{"formula": "TiPd3Au2", "sg": "Cmmm, #65", "xc": "DFT (PBEsol)", "elastic-constant Debye temperature T_D [K]": 308.5}
{"formula": "ordered CsLaS0.5Se1.5", "sg": "P3m1, #156", "xc": "optPBE-vdW", "elastic-constant Debye temperature T_D [K]": 197.4}
{"formula": "Sn3HfO8", "sg": "C222, #21", "xc": "hybrid DFT (HSE06)", "elastic-constant Debye temperature T_D [K]": 399.6}
{"formula": "Ni", "sg": "Fm-3m", "lab value": "Debye temperature 390 K (bulk value)", "xc": "DFT (r2SCAN)", "elastic-constant Debye temperature T_D [K]": 515.4}
{"formula": "Ti3Ag3Au", "sg": "Amm2", "xc": "MACE-MPA-0 (machine-learned potential)", "elastic-constant Debye temperature T_D [K]": 261.1}
{"formula": "Pb3SnSe4", "sg": "Cmmm, #65", "xc": "DFT (r2SCAN)", "elastic-constant Debye temperature T_D [K]": 214.9}
{"formula": "V3Nb7", "sg": "C2/m, #12", "xc": "DFT (PBEsol)", "elastic-constant Debye temperature T_D [K]": 247.6}
{"formula": "Ta6W5Ru", "sg": "Immm, #71", "xc": "DFT (r2SCAN)", "elastic-constant Debye temperature T_D [K]": 316.5}
{"formula": "Gd3TiO", "sg": "P-4m2, #115", "case": "keeping the Gd3ZrO lattice", "xc": "DFT (PBEsol)", "remark": "doubtful", "elastic-constant Debye temperature T_D [K]": 259.1}
{"formula": "TiRh", "sg": "Pmma, #51", "lab value": "TiRh (phase not stated): Debye temperature 383 K (calorimetric)", "xc": "DFT (r2SCAN)", "elastic-constant Debye temperature T_D [K]": 362.7}
{"formula": "MgGa2Te4", "sg": "Ama2, #40", "xc": "DFT (r2SCAN)", "elastic-constant Debye temperature T_D [K]": 187.8}
{"formula": "K2PdS2", "sg": "Cmc21, #36", "xc": "DFT (PBEsol)", "elastic-constant Debye temperature T_D [K]": 237.1}